DFT results

1. α-AlF3(01-12) at its fivefold site, reaction Al(dmae)2* + F* + Hdmae(g) → Al(dmae)3* + HF(g) (dmae = 2-dimethylaminoethoxide) at a top Al atom (originally bonded to 5 F), 1.92 nm² cell: r2SCAN+rVV10 (remark: not checked against measurements; a state may be metastable; crowded by its periodic images) reaction energy of the ligand's uptake 0.15 eV